Calculated properties

DD-PBE0 on HSE06 geometries run on α-quartz silica (space group P3_221, trigonal), Ge-C pair (Ge_Si–C_O), charge 0, spin 1, about C1 symmetry, nucleus: O with 2 Si at 1.61 to 1.62 Å, 2.78 Å from the atom with the most spin finished: a_iso(¹⁷O) = -2.49 MHz, A_dip(¹⁷O) (A∥ = A_iso + 2A_dip) = -2.17 MHz, ¹⁷O NQCC = -5.29 MHz, N↑ − N↓ in the atom's Voronoi cell = 0.027 electrons
HSE06 run on m-hafnium oxide, native Hf interstitial, charge -1, spin 1/2, about C1 symmetry, nucleus: O with 4 Hf at 2.10 to 2.26 Å, 3.26 Å from the atom with the most spin finished: a_iso(¹⁷O) = -20.0 MHz, A_dip(¹⁷O) (A∥ = A_iso + 2A_dip) = -4.54 MHz, ¹⁷O NQCC = -1.06 MHz, asymmetry parameter of the electric-field-gradient (EFG) tensor = 0.15, N↑ − N↓ in the atom's Voronoi cell = 0.064 electrons, PAW-sphere s spin population of the atom = 0.002 electrons
PBEsol on HSE06 geometries run on alpha-alumina (space group R-3c, rhombohedral), Ga atom occupying an Al lattice site, charge +1, spin 1/2, about C1 symmetry, nucleus: O with 3 Al at 1.85 to 2.03 Å, with the most spin finished: a_iso(¹⁷O) = -24.2 MHz, A_dip(¹⁷O) (A∥ = A_iso + 2A_dip) = -64.2 MHz, ¹⁷O NQCC = -6.46 MHz, N↑ − N↓ in the atom's Voronoi cell = 0.412 electrons